Simulation summary

Crystal  Space group  Functional  γ_surf [J/m²]
(001)-oriented Ba4CdO16Sn11 surface  Pm, no. 6  r2SCAN  0.40